Simulation summary

Formula, Symmetry, Case, Functional, Remark, Result
RbKAuAs, P21/m, -, r2SCAN meta-GGA, -, conduction-band effective mass 0.34 m₀
Cu3AuSn6, R-3m, on the lattice of Pd3AuSn6, HSEsol, -, computed bandgap 0.00 eV
chromium zirconium niobium nitride CrZr2NbN4, I-4m2, "AFM, alternating (001) planes", HSE06 hybrid DFT, -, computed bandgap 0.00 eV
VBaO2H, P4/mmm, -, WC, -, density of states N(E) averaged over approximately EF ± 0.2 eV 0.386 states/eV per atom; spin polarization near the Fermi level 62.83 %; maximum site-projected spin moment 1.319 μ_B
HfNbMn2, P4/mmm, -, DFT-LDA, -, net magnetization 0.00 μB per atom
C14H12N2Se4, P-1, pressurized to 2 GPa, r2SCAN+D3(BJ), -, conduction-band effective mass 0.82 m₀
InB4N5, Imm2, -, RPA@r2SCAN, -, enthalpy of formation -0.64 eV per atom
indium silver antimonide InAg2Sb, P4/mmm, -, HSE06 hybrid DFT, -, density of states N(E) averaged over approximately EF ± 0.2 eV 0.372 states/eV per atom; Fermi-surface average of vF 9.884 10⁵ m/s
Ga5PAs3Sb, Imm2, -, GFN1-xTB (tight binding), -, isotropic shear modulus μ (Hill approximation) 28.45 GPa; modulus of elasticity (Hill average) 73.50 GPa; ν (Hill average) 0.292; Vickers hardness (empirical model) 4.296 GPa; vL (polycrystal) 4.446 km s⁻¹; polycrystalline shear wave velocity 2.411 km s⁻¹
tantalum platinum selenide TaPtSe4, C2/c, -, r2SCAN+D3(BJ), -, mass density 8.454 g/cm3; ⟨dNN⟩ 2.547 Å; cell parameter a 12.59 Å; b-axis length 7.258 Å; unit cell dimension c 11.89 Å; interaxial angle β in the conventional cell 90.09 °
MnPd4In5, P4/mmm, -, PBEsol+DMFT, -, largest paramagnetic-state d-shell local moment at long times 3.166 μ_B; largest instantaneous d-electron local moment 3.364 μ_B
monoclinic TaBiBa2O6, -, "+3% biaxial strain parallel to (010), zero out-of-plane strain", HSE06 hybrid DFT, -, conduction-band effective mass 0.51 m₀
intermetallic Ir5Co7, P3m1, -, TM, not the ground state; doubtful: it includes the strain energy of another functional's geometry, enthalpy of formation 0.07 eV per atom
intermetallic PdRu, P-3m1, -, SevenNet-l3i5 (machine-learned potential), -, V/N 14.8 A^3/atom
AuCuSO, R3m, -, EV93, -, density of states N(E) averaged over approximately EF ± 0.2 eV 0.564 states/eV per atom; Fermi-surface average of vF 2.944 10⁵ m/s
tetragonal strontium tin oxide, -, -, HSE06+BSE, -, spectral reflectance at 589 nm 11.69 %; real refractive index (589 nm) 2.039
strontium calcium scandium oxide SrCaSc4O8, Amm2, -, r2SCAN meta-GGA, -, V/N 12.3 A^3/atom
Ga6InAs3Sb4, R3m, -2% biaxial strain parallel to (0001), r2SCAN meta-GGA, -, computed bandgap 0.00 eV
Pb3SeTe2, P-3m1, -, PET-OMat-S (machine-learned potential), -, lowest zone-centre optic mode frequency (negative when imaginary) 13.55 1/cm
TiVCr2N4, Pmm2, -, GGA-PBEsol, doubtful, density of states N(E) averaged over approximately EF ± 0.2 eV 0.446 states/eV per atom; spin polarization near the Fermi level -45.54 %; maximum site-projected spin moment 2.174 μ_B
Hf2TaC2N, Imm2, -, GGA-PBEsol, -, V/N 11.5 A^3/atom
C12H10I2ZnN2O4, P-1, -, vdW-DF-C09, -, orientationally averaged effective hole mass (harmonic average) 0.740 m₀
Pt2La8Se2TeS3, C2/m, -2.25% biaxial strain parallel to (100), r2SCAN meta-GGA, -, density of states N(E) averaged over approximately EF ± 0.4 eV 0.593 states/eV per atom; energy relative to the unstrained structure 15.95 meV/atom; ⟨σ∥⟩ (tension positive) -4.357 GPa
Fe2Pb3O4Cl2, I4/mmm, -, r2SCAN meta-GGA, -, mass density 7.792 g/cm3; ⟨dNN⟩ 2.370 Å; cell parameter a 4.031 Å; unit cell dimension c 22.77 Å; average Pb-site bond length (first coordination sphere) 2.642 Å
scheelite-type CaMoO4, I41/a, -, r2SCAN meta-GGA, -, conduction-band effective mass 2.73 m₀
intermetallic V2Pd3Pt3, Pmmm, -, AM05, -, density of states N(E) averaged over approximately EF ± 0.2 eV 0.922 states/eV per atom; spin polarization near the Fermi level 17.31 %; maximum site-projected spin moment 0.290 μ_B
palladium gold antimonide Pd5AuSb, P4/mmm, -, PET-MAD-S 1.6 (machine-learned potential), -, lowest zone-centre optic mode frequency (negative when imaginary) 84.46 1/cm
intermetallic Ir4Ni5, I4/mmm, -, GGA-PBEsol, -, V/N 12.4 A^3/atom
silver aluminum hydride Ag2AlH5, P4/mmm, -, r2SCAN meta-GGA, -, V/N 10.8 A^3/atom
intermetallic Ni3Cu3Ga2, Pmmm, -, GGA-PBEsol, -, V/N 11.4 A^3/atom
aluminum gallium nitride AlGaN2, P3m1, "uniaxial ε_[0001] = +2.4%, ε⊥ = 0", GW (G0W0@PBE), -, computed bandgap 3.99 eV
intermetallic Ti6Co5Ir, Immm, -, HSE06 hybrid DFT, doubtful: it includes the strain energy of another functional's geometry, enthalpy of formation -0.67 eV per atom